Computed values

amorphous SiO2 with 4.1 OH per 100 Å² of surface, reaction Ru(tmm)(CO)3 → Ru(tmm)(CO)2* + CO (Ru(tmm)(CO)3 = tricarbonyl(trimethylenemethane)ruthenium) at a full inhibitor layer of benzotriazole (bound by benzotriazole + OH* → C6H4N3* + H2O; 2.1 per nm²), slab cell with a surface area of 1.45 nm² by r²SCAN+rVV10 (remark: not checked against measurements; an unconfirmed saddle; one patch of a glass that a learned potential made; the slab has a lower form) => transition-state level, with the zero of energy at the separated reactants 1.41 eV, E_a from the adsorbed state 2.20 eV, change in transition-state energy on inhibition, inhibited minus uninhibited, most favourable site on each surface 0.38 eV